Calculated properties

crystal	symmetry	system	method	remark	result
CsRbO2	Imm2	-	DFT-HSE06	-	lattice parameter a 4.277 angstrom; b-axis length 6.303 angstrom; lattice parameter c 7.345 angstrom; crystal density 4.199 g/cc; ⟨d_NN⟩ 2.186 angstrom
SrCa3S4	P4/mmm	+1.5% [110] uniaxial strain, lateral dimensions fixed	DFT-PBEsol	without LO-TO splitting	ω_max(Γ) 286 cm-1
InAl3N2As2	P3m1	-	DFT-HSE06	-	theoretical E_gap 0.00 eV
Hf2Mo3VC6	P3m1	-	DFT-r2SCAN	-	enthalpy of formation -0.43 eV/atom
YZrBi	I4/mmm	-	WC	-	density of states N(E) averaged over approximately E_F ± 0.2 eV 0.939 states/eV per atom
CdY2Ag	P4/mmm	-	PET-OMat-S (machine-learned potential)	without LO-TO splitting	ω_max(Γ) 139 cm-1
TiHfIr2	P4/mmm	constrained to the ScHfIr2 lattice	DFT-HSE06	-	theoretical E_gap 0.00 eV
CdHgZn2Te4	I-4	-	DFT-HSE06	doubtful: it includes the strain energy of another functional's geometry	enthalpy of formation -0.53 eV/atom